compound  system  method  remark  shortest La(adsorbate)-Cu(surface) bond length [angstrom]
LaCp3 adsorbed on bare Cu(111)  coverage 1.14 × 10¹⁴ cm⁻², molecular state  rev-vdW-DF2  at best metastable, as a reacted form is lower in r2SCAN+rVV10  3.42